Simulation summary

* W₂Sc in Fd3̄m, (110) surface: DFT (r2SCAN) surface energy σ 2.6 J m⁻²
* Rh4Cu in R-3m, (01-18) surface: DFT (r2SCAN) surface energy σ 2.3 J m⁻²
* lithium ruthenate in C2/m, (131) surface: DFT (r2SCAN) surface energy σ 1.0 J m⁻²
* iridium pernitride in P2₁/c, (102) surface: DFT (r2SCAN) surface energy σ 2.1 J m⁻²